(001) silicon with HfO₂ over an interlayer of SiO₂, Hf atom (bonded to 5 O at 1.88 to 2.24 Å; 3.8 Å from the defect's centre; 0.4 Å into the amorphous SiO2 from the SiO2/HfO2 interface nearest the channel's upper face) at an O vacancy (charge +2; 0.9 Å into the amorphous SiO2 from the SiO2/HfO2 interface nearest the channel's upper face) in a stack
functional: HSE06 hybrid DFT
remark: one small model of the interface; includes a wider rearrangement of the stack; atoms move off their sites; a lower structure may be missing
net charge on Hf from ground-state IAO population analysis: 1.62 e